Simulation summary

## silicon, substitutional platinum atom adjacent to a substitutional zinc atom (Pt(Si)–Zn(Si)), total magnetic moment 0 μB for q = 0 and 1 μB for q = -1
HISS results
remark: from an extrapolated curve; such barriers missed their lab check, and real ones can be far lower
classical electron capture barrier at charge 0 from the configuration coordinate diagram: 0.07 eV